DFT results

compound  symmetry  system  theory  remark  result
ruthenium metal  P6_3/mmc  ordered alloy formed by replacing 1 out of every 16 Ru atoms with Al, neutral Ru15Al cell of symmetry P-6m2, in tension along [0001], other stresses relaxed  DFT-r2SCAN  not checked against measurements; run without spin, though a magnetic state lies lower at the highest stress; earlier instabilities weren't tested; the pure host has one before its peak  ideal tensile strength (ITS, first local maximum in true stress) 33.9 GPa; ε_eng at peak tensile stress 12.5 %; solute-induced relative change in the host's ideal strength in tension -25.4 %
Mo2C  Pbcn  ζ-Fe2N-type structure, axes a < c < b, in tension along [001], other stresses relaxed  DFT-r2SCAN  this method missed its lab check; in r2SCAN an instability sets in before the peak  ideal tensile strength (ITS, first local maximum in true stress) 36.9 GPa; ideal strength to Young's modulus ratio 0.095
perfect-lattice bcc Mo  -  pulled normal to (110) at 0 K with the lateral lattice held and no shear, in its smallest cell, which allows no slip  DFT-r2SCAN  not checked against measurements  theoretical strength σ_th (maximum normal stress in tension) 46.2 GPa
germanium  Fd-3m  ordered alloy formed by replacing 1 out of every 16 Ge atoms with Mg, neutral Ge15Mg cell of symmetry F-43m, in tension along [111], other stresses relaxed  HSE06 on r2SCAN geometries  not checked against measurements; a rough estimate, from a coarse k-mesh; earlier instabilities weren't tested  ideal strength in tension, estimated at the strain where the r2SCAN stress peaks 11.8 GPa
gallium(III) antimonide  F-43m  in tension along [111], other stresses relaxed  HSE06 on r2SCAN geometries  the same calculation in r2SCAN missed its lab check; in r2SCAN an instability sets in before the peak  ideal strength in tension, estimated at the strain where the r2SCAN stress peaks 9.99 GPa
NaCl  Fm-3m  in tension along [111], other stresses relaxed  RPBE  the same calculation in r2SCAN missed its lab check; in r2SCAN an instability sets in before the peak  ideal tensile strength (ITS, first local maximum in true stress) 9.64 GPa
IrAl3  P6_3/mmc  Na3As-type structure, in tension along [2-1-10], other stresses relaxed  RPBE  the same calculation in r2SCAN missed its lab check; in r2SCAN an instability sets in before the peak  ideal tensile strength (ITS, first local maximum in true stress) 18.6 GPa
aluminium arsenide  F-43m  under a constant hydrostatic pressure of 8 GPa, in tension along [111], other stresses relaxed, stress and strain counted from the hydrostatic state  RPBE  not checked against measurements  ideal tensile strength (ITS, first local maximum in true stress) 21.5 GPa; ε_eng at peak tensile stress 22.5 %
rhodium aluminide  Pm-3m  in tension along [100], other stresses relaxed  DFT-r2SCAN  this method missed its lab check; in r2SCAN an instability sets in before the peak  ideal tensile strength (ITS, first local maximum in true stress) 44.8 GPa; ideal strength to Young's modulus ratio 0.154
Zr substituting for Ni at the Σ5 (310)[001] symmetric tilt grain boundary in CsCl-type NiAl  -  one Zr atom per 0.52 nm² of boundary, pulled along its normal at 0 K with the lateral lattice held, 112-site bicrystal 5.7 Å across at its narrowest with boundaries 13 Å apart  DFT-r2SCAN  not checked against measurements; usually a few % past an instability  theoretical strength σ_th (maximum normal stress in tension) 18.4 GPa
indium(III) phosphide  F-43m  ordered alloy formed by replacing 1 out of every 8 P atoms with Sb, neutral In8P7Sb cell of symmetry F-43m, in tension along [111], other stresses relaxed  DFT-r2SCAN  not checked against measurements; earlier instabilities weren't tested  ideal tensile strength (ITS, first local maximum in true stress) 11.2 GPa; ε_eng at peak tensile stress 15 %; solute-induced relative change in the host's ideal strength in tension -11.1 %
beryllium selenide  F-43m  in tension along [110], other stresses relaxed  DFT-PBEsol  the same calculation in r2SCAN missed its lab check  ideal tensile strength (ITS, first local maximum in true stress) 15.8 GPa
wolfram  Im-3m  ordered alloy formed by replacing 1 out of every 16 W atoms with Pb, neutral W15Pb cell of symmetry Pm-3m, in tension along [100], other stresses relaxed  RPBE  not checked against measurements; earlier instabilities weren't tested  ideal tensile strength (ITS, first local maximum in true stress) 19.2 GPa; ε_eng at peak tensile stress 16.5 %; solute-induced relative change in the host's ideal strength in tension -30.1 %
interstitial O at the (11-21)[1-100] symmetric tilt grain boundary in hcp Ti  -  one O atom per 0.25 nm² of boundary, pulled along its normal at 0 K with the lateral lattice held, 36-site bicrystal 5.1 Å across at its narrowest with boundaries 13 Å apart  RPBE  not checked against measurements; a lower structure of the boundary may exist; the cell's two boundaries interact; the boundary hardly binds this guest, so it's unlikely to reach this coverage; a rearranged structure's, as it gave way in part first, so it may depend much on the loading steps; usually a few % past an instability  theoretical strength σ_th (maximum normal stress in tension) 15.6 GPa
zirconium oxide  Pca2_1  polar orthorhombic structure, axes b < c < a, in tension along [010], other stresses relaxed  DFT-PBEsol  the same calculation in r2SCAN missed its lab check  ideal tensile strength (ITS, first local maximum in true stress) 36.7 GPa
fcc Al with Cd in place of Al at its Σ7 (321)[-111] symmetric tilt grain boundary  -  one Cd atom per 0.30 nm² of boundary, pulled along its normal at 0 K with the lateral lattice held, 52-site bicrystal 4.9 Å across at its narrowest with boundaries 14 Å apart  DFT-PBEsol  not checked against measurements; usually a few % past an instability  theoretical strength σ_th (maximum normal stress in tension) 8.0 GPa